Calculated properties

| compound | space group | system | experiment | method | calculated VBM–CBM gap [eV] |
|---|---|---|---|---|---|
| Si3CGe2 | Imm2 | - | - | DFT (LDA) | 0.00 |
| Au | - | (111) film, about 12 Å thick, with Pt for the outermost Au | - | DFT (LDA) | 0.00 |
| wurtzite ZnSe(10$\bar{1}$0) surface | - | 13.8 Å thick | bulk ZnSe (wurtzite, P63mc): band gap = 2.8 eV (0 K, direct) | PBE+D3(BJ) | 1.68 |
| strontium silicide (SrSi$_{2}$) | P4$_{3}$32 | - | band gap = 0.04 eV (SrSi2 type, thermal gap from carrier density at 180-300 K, Hall carrier density) | DFT-r2SCAN | 0.00 |
| HfZr2TiO8 | I-42m | - | - | DFT-PBEsol | 3.40 |
| niobium tantalum oxide (NbTa$_{2}$O$_{6}$) | P$\bar{3}$m1 | - | - | DFT-PBE | 0.00 |
| Hf$_{3}$Se$_{5}$Te | Cm | - | - | DFT-PBEsol | 0.00 |
| alpha-Rh$_{2}$O$_{3}$(0001) surface | - | 7.0 Å thick | bulk Rh2O3 (corundum, R-3c): optical gap = 1.22 eV (298 K, indirect, reflectance) | revTPSS | 0.45 |